Cu2O(100) with 5.6 bridging OH/nm² (model of native copper oxide), reaction RuCp2 → Ru(C5H5)* + C5H5* (RuCp2 = bis(cyclopentadienyl)ruthenium), 1.43 nm² cell, gas at 10 Pa by transition-state theory on HSE06-D3(BJ)//r2SCAN+rVV10 (remark: r2SCAN+rVV10 missed its lab check on sticking probabilities; its electronic state is in doubt; the product can fall back, so it assumes a further step that takes 1 s; with estimated vibrations) => log10 of the site-normalized net reaction rate in s⁻¹ at 150 °C, with competing channels neglected -35.5, log10 of the site-normalized net reaction rate in s⁻¹ at 250 °C, with competing channels neglected -31.2, log10 of the site-normalized net reaction rate in s⁻¹ at 350 °C, with competing channels neglected -28.3, log10 of the site-normalized net reaction rate in s⁻¹ at 450 °C, with competing channels neglected -26.1
Ti2AlC in P63/mmc, interstitial Mo by PBEsol on r2SCAN geometries (remark: not checked against measurements) => impurity formation energy of Mo with μ_Mo = E_bulk(Mo) 2.28 eV
the gas-phase dissociation AlCpMe2 → AlMe2 + Cp by r2SCAN-D4//ωB97X-D3(BJ) (remark: not checked against measurements) => D_0 3.23 eV
low-density amorphous InGaZnO4 (5.53 g/cm³), O atom (bonded to 2 Ga and 1 Zn; 2.37 Å from the defect) at an O vacancy holding two H (charge +2; as one H on metal and a hydroxyl; the missing O was bonded to 1 In and 2 Ga; nearest metals Ga at 1.7 Å, In at 2.2 Å, Ga at 2.5 Å, Zn at 3.0 Å and Ga at 3.5 Å) by HSE06 on r2SCAN geometries (remark: such values missed their lab check; a learned potential made the glass) => ¹⁷O quadrupolar coupling constant C_Q 4.92 MHz
reaction W((CH3)3CN)* → W(CH3C(CH2)(CH3)N)* + H* on Si-terminated tetragonal WSi2(112) by rev-vdW-DF2 => C-H separation at the saddle point for the dissociating bond 1.50 Å, TS imaginary mode frequency with a frozen slab (absolute value) 1295 cm-1, net charge on the adsorbate at the saddle point (Bader partitioning) -0.26 e, ΔE_ZPE‡ for the forward reaction -0.20 eV
one Ru atom on free-standing pristine monolayer h-BN, at 6% biaxial tension by rev-vdW-DF2 on r2SCAN+rVV10 geometries (remark: not checked against measurements) => energy barrier for passing through the monolayer from the landing site 3.19 eV
H atom adsorbed on the clean Au(111) surface, coverage 0.86 per nm² by RPBE (remark: the real surface's reconstruction is left out) => d_min(H_ads-Au_surf) 1.89 Å
Pca2₁ Hf0.5Zr0.5O2 with 18.8% Ti on the cation sites, stress-free, one quasi-random Hf13Zr13Ti6O64 cell by r²SCAN (remark: not checked against measurements) => mean high-frequency relative permittivity 5.16
reaction SiF2(SH)(g) + e⁻ → SiF(SH)⁺(g) + F⁻(g) + e⁻ by CCSD(T)//ωB97X-D3(BJ) (remark: not checked against measurements) => thermochemical threshold at 0 K 10.69 eV
elementary step WOCl4* + * → WCl4* + O* on W(110) by r2SCAN+rVV10//rev-vdW-DF2 (remark: this method puts whole depositions too far uphill) => ΔE of reaction with adsorbates at infinite separation -1.16 eV
the reaction H2* → 2 H* on Al/Ni-terminated NiAl(110) precovered with 8.5 O per nm², 0.94 nm² cell by r2SCAN+rVV10//rev-vdW-DF2 (remark: the same calculation in rev-vdW-DF2 missed its lab check on clean surfaces' barriers) => intrinsic activation energy of the surface step, from the adsorbed reactant 0.19 eV, reverse activation barrier from the separately adsorbed products 0.31 eV, energy of the activated complex relative to the reactant in the gas phase 0.10 eV, ΔΔE_TS (covered − clean, each vs. gas phase) 0.13 eV
gaseous BBr2SiH2Br by ωB97X-D3(BJ) => molecular dipole moment 1.06 D